amorphous InGaZnO4 of low density (5.24 g/cm³), Ga atom (neighbours O at 1.79, 1.82 and 1.85 Å; H at 1.84 Å; nearest metal Ga at 3.29 Å; 1.83 Å from the defect) at an O vacancy holding one H (charge 0; as H on metal; the missing O was bonded to 2 Ga and 1 Zn; nearest metals Ga at 1.8 Å, Ga at 1.8 Å, In at 3.0 Å, Zn at 3.1 Å and Zn at 4.0 Å) by LAK on r2SCAN geometries (remark: not checked against measurements; a learned potential made the glass; the isotropic part lacks core polarization; this form is never the stable one in HSE06) -> isotropic hyperfine parameter for ⁶⁹Ga -13.7 MHz, ⁶⁹Ga principal HFCC (smallest in magnitude) -4.6 MHz, ⁶⁹Ga hyperfine principal value (intermediate in magnitude) -18.0 MHz, largest-magnitude principal component of the gallium-69 hyperfine interaction -18.6 MHz
[TiO(C2H4O2)(OH)2]²⁻(aq), distorted square pyramidal, singlet, ligand bound by 2 alcohol O; ligand, in any protonation state: ethylene glycol by ωB97M-V/SMD//B3LYP-D4 with no outer waters -> lowest Wiberg bond order from Ti to the ligand's alcohol O 0.55, highest Wiberg bond order from Ti to the ligand's alcohol O 0.58, titanium–oxo Wiberg bond order (WBO) 1.61, smallest Ti–O(hydroxide) Wiberg bond index (WBI) 0.60, maximum titanium–hydroxide bond order (Wiberg) 0.66
single substitutional Zr impurity in the surface plane of Mo(111) by rev-vdW-DF2 -> Δz of Zr from the topmost clean-surface atoms (positive outward) 0.31 angstrom, Zr off-centering distance 0.31 angstrom, minimum Zr–Mo interatomic distance 2.76 angstrom, Bader charge on Zr 0.88 e, max. host atom displacement 0.05 angstrom
gaseous SiF2(NiPr2), name: (diisopropylamido)difluorosilicon by r2SCAN-D4//ωB97X-D3(BJ) (remark: not checked against measurements; the ion is at best metastable) -> adiabatic ionization energy 6.79 eV
uncovered (111) face of CoSi2 with a terminal silicon–cobalt–silicon trilayer, I atom (in I2Si; bonded to Si, and to Co of the surface) of reacted SiI4 (split into I2Si (on Co and Si) and 2 × I (on Co and Si)), surface concentration Γ = 0.91 nm⁻² by r2SCAN ΔSCF on r2SCAN+rVV10 geometries (remark: its lab check passed, but had no case like this; other products may be lower) -> I 3d5/2 core-level binding energy relative to EF (calibrated against one experimental peak) 620.02 eV
hydroxylated monoclinic HfO2 (001) facet with 7.6 μ-OH groups per nm², Sn atom (in C8H25N4Sn; bonded to 4 N, and to 2 O of the surface) of reacted Sn(NMe2)4 (turned into C8H25N4Sn (with H from the slab, on Hf and O)), surface concentration Γ = 0.95 nm⁻² by PBEsol ΔSCF on r2SCAN+rVV10 geometries (remark: not checked against measurements; other products may be lower) -> core-level Sn 3d5/2 binding-energy shift relative to Sn bonded to 4 N in gaseous Sn(NMe2)4 0.03 eV
ordered Hf0.5Zr0.5O2 (space group No. 7), oxygen-site carbon paired with oxygen-site fluorine, polar orthorhombic phase, Hf and Zr in alternate (001) planes, charge -2, spin 1/2, on the O site with 1 Hf and 2 Zr at a mean 2.11 Å and the O site with 2 Hf and 2 Zr at a mean 2.19 Å, about C1 symmetry, nucleus: Zr with 6 O at 2.11 to 2.43 Å and 1 F at 2.14 Å, with the most spin by PBEsol on HSE06 geometries (remark: hardly checked against measurements for such a metal; much of the isotropic part may be the PAW potential's error; the isotropic part is numerically unsure by about 3 MHz; the orbital term is left out, and may be large; the isotropic part lacks core polarization) -> ⁹¹Zr isotropic hyperfine coupling constant 48.6 MHz
rutile germanium dioxide, germanium-site vanadium, charge 0, spin 1/2, about D2h symmetry, nucleus: Ge with 6 O at 1.88 to 1.91 Å, 3.43 Å from the atom with the most spin, mean of 4 alike by r2SCAN on HSE06 geometries (remark: the isotropic part lacks core polarization) -> ⁷³Ge isotropic HF parameter a -7.70 MHz, anisotropic ⁷³Ge hyperfine coupling constant b (A∥ = a + 2b) -0.27 MHz